DFT results

formula; space group; case; theory; conduction band minimum below the vacuum level [eV]; measured
zinc-blende AlP; F-43m; (110) surface, 11.6 Å film; LDA; 4.7; -
zinc-blende AlAs; F-43m; (110) surface, 4.1 Å film; LDA; 4.0; AlAs (F-43m): electron affinity 3.5 eV (300 K)